First-principles data

| crystal | functional | remark | result |
|---|---|---|---|
| cubic xenon(100) covered by tetragonal AlInP₂(100) [zincblende (110)] | r2SCAN+rVV10 with HSE06 band edges | - | Ev(film) - Ev(substrate) 2.59 eV; Ec(film) - Ec(substrate) -2.19 eV |
| P-4m2 Si3Ge(112) [diamond structure (110)] on P-4m2 InGaP2(100) [zincblende (110)], fit 2 | r2SCAN+rVV10 with dielectric-dependent hybrid r2SCAN band edges | not checked against measurements | Ev(film) - Ev(substrate) 0.43 eV; Ec(film) - Ec(substrate) -0.67 eV |
| cubic zinc selenide (110) covered by tetragonal copper aluminum diselenide (110) | r2SCAN+rVV10 with HSE06 band edges | - | Ev(film) - Ev(substrate) 0.37 eV |
| cubic aluminum antimonide (110) covered by tetragonal CdZnTe₂(112) [zincblende (110)] | r2SCAN+rVV10 with HSE06 band edges | not checked against measurements | Ev(film) - Ev(substrate) -0.38 eV; Ec(film) - Ec(substrate) -0.40 eV |
| orthorhombic palladium tetrafluoride (100) covered by trigonal silica(101̄0) | r2SCAN+rVV10 with HSE06 band edges | - | Ev(film) - Ev(substrate) -0.64 eV; Ec(film) - Ec(substrate) 4.27 eV |
| tetragonal Si₃Ge(112) [diamond structure (110)] covered by cubic zinc selenide (110) | r2SCAN+rVV10 | not checked against measurements | Ev(film) - Ev(substrate) -1.10 eV; Ec(film) - Ec(substrate) 0.22 eV |
| cubic copper(I) iodide (111)A covered by rhombohedral zinc metagermanate (0001) | r2SCAN+rVV10 with HSE06 band edges | - | Ev(film) - Ev(substrate) -2.62 eV; Ec(film) - Ec(substrate) -0.72 eV |
| cubic lithium bromide (100) covered by cubic lead titanate (100) | r2SCAN+rVV10 with HSE06 band edges | - | Ev(film) - Ev(substrate) -0.70 eV; Ec(film) - Ec(substrate) -4.12 eV |
| orthorhombic Sr₃P₄(010) covered by orthorhombic molybdenum trioxide (100) | r2SCAN+rVV10 with HSE06 band edges | - | Ev(film) - Ev(substrate) -2.14 eV; Ec(film) - Ec(substrate) -0.43 eV |
| cubic cobalt(II,III) oxide (100) covered by cubic cobalt aluminate (100) | r2SCAN+rVV10 with HSE06 band edges | - | Ev(film) - Ev(substrate) -0.17 eV; Ec(film) - Ec(substrate) 1.72 eV |
| tetragonal magnesium germanium arsenide (110) covered by hexagonal beryllium oxide (101̄0) | r2SCAN+rVV10 with HSE06 band edges | - | Ev(film) - Ev(substrate) -3.62 eV; Ec(film) - Ec(substrate) 4.46 eV |
| cubic zinc sulfide (110) covered by orthorhombic aluminum tetraoxycarbide (110) | r2SCAN+rVV10 with HSE06 band edges | - | Ev(film) - Ev(substrate) -0.41 eV; Ec(film) - Ec(substrate) 1.39 eV |
| rhombohedral barium titanate (112̄0) covered by monoclinic AlGa₃N₄(010) [wurtzite (11-20)] | r2SCAN+rVV10 with HSE06 band edges | - | Ev(film) - Ev(substrate) 1.40 eV; Ec(film) - Ec(substrate) 1.46 eV |
| orthorhombic phosphorus pentoxide (100) covered by cubic cesium fluoride (100) | r2SCAN+rVV10 with HSE06 band edges | - | Ev(film) - Ev(substrate) 4.05 eV; Ec(film) - Ec(substrate) 3.79 eV |
| monoclinic CuNbO₃(110) covered by orthorhombic dicalcium silicide (100) | r2SCAN+rVV10 with HSE06 band edges | - | Ev(film) - Ev(substrate) 1.97 eV; Ec(film) - Ec(substrate) 0.40 eV |
| tetragonal Ga₂AsP(100) [zincblende (110)] covered by tetragonal copper gallium diselenide (110) | r2SCAN+rVV10 | not checked against measurements | Ev(film) - Ev(substrate) 0.20 eV; Ec(film) - Ec(substrate) -0.61 eV |
| rhombohedral yttrium oxyfluoride (0001) covered by rhombohedral molybdenum disulfide (0001) | r2SCAN+rVV10 with HSE06 band edges | - | Ev(film) - Ev(substrate) 1.72 eV; Ec(film) - Ec(substrate) -3.52 eV |
| I4mm BaSrTi2O6(100) [perovskite (110)] on P-4m2 InGaAs2(112) [zincblende (110)] | r2SCAN+rVV10 with HSE06 band edges | - | Ev(film) - Ev(substrate) -3.34 eV; Ec(film) - Ec(substrate) -0.60 eV |
| P-4m2 AlInP2(100) [zincblende (110)] on F-43m CuBr(110) | r2SCAN+rVV10 | this method missed its lab check | Ev(film) - Ev(substrate) -0.50 eV; Ec(film) - Ec(substrate) 0.44 eV |
| trigonal Rb₂PtC₂(101̄0) covered by hexagonal molybdenum disulfide (0001) | r2SCAN+rVV10 with HSE06 band edges | - | Ev(film) - Ev(substrate) -1.05 eV; Ec(film) - Ec(substrate) -1.10 eV |
| monoclinic calcium dialuminate (110) covered by monoclinic titanium trisulfide (001) | r2SCAN+rVV10 with HSE06 band edges | - | Ev(film) - Ev(substrate) 1.00 eV; Ec(film) - Ec(substrate) -3.79 eV |
| monoclinic gadolinium tantalate (001) covered by rhombohedral gallium oxide (011̄2) | r2SCAN+rVV10 with HSE06 band edges | 4f levels left out | Ev(film) - Ev(substrate) -0.67 eV; Ec(film) - Ec(substrate) -1.64 eV |
| cubic magnesium germanide (110) covered by cubic copper(I) chloride (110) | r2SCAN+rVV10 with HSE06 band edges | - | Ev(film) - Ev(substrate) -1.67 eV; Ec(film) - Ec(substrate) 0.27 eV |
| tetragonal Si₃Ge(110) [diamond structure (100)] covered by tetragonal zinc tin phosphide (100) | r2SCAN+rVV10 with HSE06 band edges | not checked against measurements | Ev(film) - Ev(substrate) -0.70 eV; Ec(film) - Ec(substrate) 0.19 eV |